orthorhombic intermetallic MnBi$_{2}$ (No. 58) was studied in DFT-PBEsol (remark: not the ground state), where its atomic volume equals 25 A^3/atom. monoclinic NaTaOCl$_{4}$ (No. 5) was studied in DFT (LDA), where its atomic volume equals 21 A^3/atom. tetragonal yttrium niobium silicide YNbSi (No. 129) was studied in PET-MAD-S 1.6 (machine-learned potential) (remark: without LO-TO splitting), where its maximum zone-center phonon frequency (no LO-TO splitting) equals 290 cm^-1. Within BEEF-vdW, trigonal TiMo$_{2}$CN$_{2}$ (No. 156) is found to have a magnetic moment per atom of 0.1 Bohr magnetons per atom.